PBEsol on HSE06 geometries run on model of the nitrided Si(001)–SiO₂ interface, model's 2 Si atoms bonded to three Si and one N in the Si in a stack (remark: atoms' shifts narrowly missed their lab check; one small model of the interface; the frozen core made Si's shifts 12% too large in test molecules) finished: average Si 2p binding-energy shift in the initial-state approximation, referenced to the mean of the interior Si atoms = 0.54 eV, lowest initial-state Si 2p BE shift with respect to the average line position in the Si interior = 0.52 eV, highest initial-state silicon 2p binding energy minus the corresponding mean inside the Si = 0.57 eV